Calculated properties

Formula & System & Method & Remark & Total electron-impact ionization cross section at 100 eV [Å²] & Total electron-impact ionization cross section at 200 eV [Å²] & Total electron-impact ionization cross section at 500 eV [Å²] & Total electron-impact ionization cross section at 1000 eV [Å²] \\
\hline
gaseous SbCl2(OMe) & name: dichloro(methoxo)antimony & binary-encounter-Bethe (BEB) theory on G0W0 levels//ωB97X-D3(BJ) & not checked against measurements & 15.1 & 11.8 & 6.79 & 4.08 \\